DFT results

Within r2SCAN shifted to the HSE06 gap, Ga1 O6 Rh1 Ta1 [P4₂nm, no. 102] is found to have a n(0) of 2.59, an electronic dielectric constant of 6.71, a refractive index at a wavelength of 589 nm of 3.61, a long-wavelength birefringence of 0.010, a Δn at 589 nm of 0.570 and an energy at which direct absorption first reaches 1 per micrometre of 1.74 eV.
RbPuO(PO4) [C2/c] was studied in r²SCAN, where its spontaneous magnetization equals 0.37 T.
Within r²SCAN, V2Mo3Cr [Cmmm] is found to have a D(EF) of 0.52 per eV per atom.
Within r²SCAN, Al2 Ga1 Ti9 [P4/mmm, no. 123] is found to have a Ti 3d projected DOS at the Fermi level (states/eV per Ti atom) of 1.00, a Ga 4s projected DOS at the Fermi level (states/eV per Ga atom) of 0.014, a Ga 4p projected DOS at the Fermi level (states/eV per Ga atom) of 0.18 and an Al 3p projected DOS at the Fermi level (states/eV per Al atom) of 0.16.
C₁₀H₁₀CuN₂O₆P₂ [P1̄, no. 2] was studied in HSE, where its calculated band-gap energy equals 4.31 eV.
Within r²SCAN, La2 Rh1 Si3 [P6/mmm, no. 191] is found to have a Drude plasma frequency of 2.64 eV, an rms band velocity at the Fermi level of 4.23 ×10⁵ m/s, a ρ0λ product of 31.8 ×10⁻¹⁶ Ω m², an ωp,min of 2.60 eV, a plasma frequency along the direction where it is highest of 2.71 eV and a ρλ product along the best axis of 25.9 ×10⁻¹⁶ Ω m².
Cd2AuPuO6 [C2/m] was studied in r2SCAN+U, where its depth of the other spin channel's band edge below the valence band maximum equals 0.63 eV and its spin splitting between the conduction band edges equals 0.58 eV.
Within r²SCAN, Ac1 O5 Ta1 Zn1 [C2/c, no. 15] is found to have an average Bader volume per Zn atom of 10.9 Å³, an average Bader volume per Ac atom of 21.8 Å³, an average Bader volume per Ta atom of 8.9 Å³ and an average Bader volume per O atom of 14.1 Å³.
Within r²SCAN, LiBa3TaO6 [R-3c] is found to have a Ta–O nearest-neighbor distance of 2.01 angstrom, a Li–O nearest-neighbor distance of 2.35 angstrom and a Ba–O nearest-neighbor distance of 2.65 angstrom.
Au1 Nb1 Pt1 [Cmcm, no. 63] was studied in r²SCAN, where its volume-specific absorption cross-section σ_abs/V of a small sphere in H₂O (400–700 nm) equals 11 μm²/μm³ and its volume-specific absorption cross-section σ_abs/V of a small sphere in H₂O (700–1350 nm) equals 4.3 μm²/μm³.
Within r2SCAN+rVV10, Ag2 Br4 Rb1 [P4₂/mmc, no. 131] is found to have a Rb 4p PDOS per atom integrated over occupied states of 6.0, a centroid of the occupied Rb 4p PDOS (EF = 0) of -10.19 eV, an Ag 4d PDOS per atom integrated over occupied states of 9.8, a centroid of the occupied Ag 4d PDOS (EF = 0) of -3.24 eV, a Br 4p PDOS per atom integrated over occupied states of 5.5 and a centroid of the occupied Br 4p PDOS (EF = 0) of -2.49 eV.
Within r2SCAN+rVV10, Cs3PaSe4 [Cmmm] is found to have a VBM-referenced center of mass of the occupied Se 4p partial DOS of -1.43 eV.
Within r²SCAN, B2 C1 La1 Rh2 [I4/mmm, no. 139] is found to have an elastic stiffness constant C11 of 260 GPa, an elastic stiffness constant C12 of 191 GPa, an elastic stiffness constant C13 of 141 GPa, an elastic stiffness constant C33 of 312 GPa, an elastic stiffness constant C44 of 45.7 GPa and an elastic stiffness constant C66 of 139 GPa.
Within r²SCAN, Pd1 S4 Zr2 [Cm, no. 8] is found to have a splitting of the top two valence bands of 0.05 eV.
Within r²SCAN, Pd2 Se1 [C2/c, no. 15] is found to have a D(EF) of 0.53 per eV per atom.
GaAlVF6 [P312] was studied in r2SCAN+U shifted to the HSE06 gap, where its n(0) equals 1.53, its electronic dielectric constant equals 2.35, its refractive index at a wavelength of 589 nm equals 1.55, its long-wavelength birefringence equals 0.002, its Δn at 589 nm equals 0.002 and its Abbe value equals 37.